Simulation summary

We ran HSE06-D3(BJ) on r2SCAN+rVV10 geometries on a single NH3 molecule on a pristine freestanding hexagonal SiO2 bilayer (remark: r2SCAN+rVV10 missed its lab check on the few such cases measured) and found that its energy of physisorption (negative if energetically favourable) is -0.140 eV and its energy change from the free gas to the well inside the opening is -0.026 eV.
We ran r²SCAN on an O atom (bonded to 1 Ga and 3 Zn; 2.77 Å from the defect) at interstitial H (charge +1; as a hydroxyl; nearest metals Zn at 2.2 Å, Zn at 2.4 Å, Zn at 2.5 Å, Ga at 2.7 Å and Zn at 2.9 Å) in amorphous Ga-Zn oxide (Ga:Zn = 2:1) (remark: not checked against measurements; a learned potential made the glass; without the cell's charged background, about 0.2 eV higher per unit of positive charge; with the core hole its sign may differ) and found that its O 1s BE shift (initial state only) vs. mean O BE of the defect-free film is 0.14 eV and its initial-state O 1s core-level binding energy shift relative to the same atom in the defect-free structure is 0.43 eV.
We ran binary-encounter-Bethe (BEB) theory on Hartree-Fock orbitals with an ωB97M-V threshold on gaseous MoOCl (name: chlorooxomolybdenum) (remark: not checked against measurements; Hartree-Fock's electronic state may differ from DFT's) and found that its total electron impact ionisation cross-section at 70 eV is 8.67 Å², its total electron impact ionisation cross-section at 100 eV is 8.55 Å², its total electron impact ionisation cross-section at 200 eV is 6.95 Å², its total electron impact ionisation cross-section at 500 eV is 4.17 Å² and its total electron impact ionisation cross-section at 1000 eV is 2.55 Å².
When the (132) twin in C54 TiSi2 (with a the shortest axis and c the longest) is calculated with PBEsol (remark: not checked against measurements), the work of separation per unit area is 3.37 J/m2.
We ran r2SCAN + Kubo-Greenwood on PBEsol geometries on randomly placed interstitial O atoms in TaSi2 (P6222) (12.2 per 100 lattice sites, atoms at rest, averaged over directions) (remark: not checked against measurements; the interstitials may not be on their most stable site; another site could change it twofold or more) and found that its residual resistivity ρ0 is 270 μΩ-cm and its ρ_res/c (c = defect concentration) is 22 μΩ cm per % of sites.
When an O atom (bonded to 3 In and 1 Ga; 3.02 Å from the defect) at an O vacancy (charge +2; the missing O was bonded to 1 In, 1 Ga and 1 Zn; nearest metals Zn at 2.0 Å, In at 2.3 Å, Ga at 2.5 Å, Zn at 3.1 Å and In at 3.3 Å) in InGaZnO4 (amorphous, quench rate = 270 K/ps) is calculated with LAK on r2SCAN geometries (remark: such values missed their lab check; a learned potential made the glass), the C_Q(¹⁷O) is 2.32 MHz.
We ran r2SCAN+rVV10 on free-standing 2H-WSe2 monolayer with B at the Se site and found that its favored charge state with the Fermi energy at the gap centre is -1 e.
When the reaction Zr(PMe3)2* + 4 F* → ZrF4(PMe3)2(g) at the added Zr atom (originally bonded to 6 F) on β-ZrF4(100) with one extra ZrF4 unit (1.54 nm² cell) is calculated with HSE06-D3(BJ)//r2SCAN+rVV10 (remark: not checked against measurements; a state may be metastable), the energy to desorb the etch product is 2.77 eV.
We ran r²SCAN on a Cd-on-Cu substitution (Cd_Cu) in θ-copper dialuminide (remark: not checked against measurements) and found that its V_rel is 14.3 Å3, its strain derivative of the formation energy under tensile biaxial strain in the (001) plane is -105 meV/% and its dE_f/dε (uniaxial stress ∥ [100], tensile ε > 0) is -33 meV/%.
When a single Co atom adsorbed on Au(111) is calculated with r2SCAN+rVV10 (remark: this method missed its lab check on barriers), the Ea for hopping along the fast-diffusion direction is 0.101 eV.
We ran HISS on regular Si–O bond near the interface between amorphous InGaZnO4 and amorphous SiO2 on top of it (0.4 Å into the amorphous InGaZnO4 from interface 1, total charge 0, reaction: among the atoms of Si-O + a free H atom, a step that breaks In-O, In-O and Zn-O and forms In-O, Zn-O, Zn-O and O-H) (remark: one path at one site in one model; a more direct path may be much lower; not checked against measurements) and found that its energy of the transition state relative to the neutral site alone and a free H atom is 0.80 eV.
When the aqueous conversion of [CdF3(H2O)2]⁻ (distorted trigonal bipyramidal, singlet) to [CdF3(H2O)4]⁻ (pentagonal bipyramidal, singlet) (balanced by liquid water) is calculated with ωB97M-V/SMD//B3LYP-D4 with no outer waters (remark: not checked against measurements), the standard Gibbs free energy change at 25 °C is 13.5 kJ mol⁻¹.
When an O vacancy in amorphous In-Ga oxide (In:Ga = 1:2) (Fermi level at the conduction band minimum, against ½O2) is calculated with HISS (remark: a learned potential made the glass; not checked against measurements), the σ(E_f,min + Em,LR) over samples, q = +2 is 0.27 eV.
We ran transition-state theory on optB88-vdW//r2SCAN+rVV10 on the reaction Ru(EtCp)2 → C14H17Ru* + H* (by C-H scission; Ru(EtCp)2 = bis(ethylcyclopentadienyl)ruthenium) at a full inhibitor layer of benzenethiol (bound by PhSH → C6H5* + S* + ½ H2; 1.9 per nm²) on pristine Ru(0001) (1.57 nm² cell, gas at 10 Pa) (remark: not checked against measurements; an unconfirmed saddle; the inhibitors move aside, over an unknown barrier; with estimated vibrations) and found that its log10 of the net rate per site in s⁻¹ at 150 °C, ignoring competing reactions is -20.7, its log10 of the net rate per site in s⁻¹ at 250 °C, ignoring competing reactions is -17.1 and its log10 of the net rate per site in s⁻¹ at 350 °C, ignoring competing reactions is -14.6.
When a vacuum-separated ZrO2 (010) slab containing 8 cation planes and constructed from the non-centrosymmetric orthorhombic structure (space group Pca2_1) (polar axis c, with 2 H2O taken up on each face per 27 Å² cell) is calculated with one-shot HSE06 on r2SCAN+rVV10 orbitals and geometries (remark: this method missed its lab check; sensitive to the arrangement of H; the k-mesh can miss a band edge), the ionization energy from the bulk VBM averaged over both surfaces is 7.94 eV.
When amorphous In-Zn-O (In:Zn = 1:3) containing one interstitial N2 molecule (at a site beside a void where it rests at charge 0 as an N2 molecule, with N bonded to no metal, and N bonded to Zn at 2.26 Å, Fermi level at the conduction band minimum, against N2 gas) is calculated with HSE06 (remark: a learned potential made the glass; not checked against measurements; without dispersion; one site in one model; includes a lasting rearrangement of the glass), the charged-state formation energy (q = 0) is 2.25 eV.